Computed values

We ran rigid-ion Morse (force field) on MgZnO2 (space group C2/m) (at 10 GPa) and found that its average volume per atom is 8.8 Å3/atom.
We ran DFT-PBEsol on 2H delafossite silver aluminate (uniaxially strained by +3% along [0001], zero transverse strain) and found that its E(ε) − E(0) is 13.72 meV per atom and its uniaxial normal stress (compression negative) is 13.20 GPa.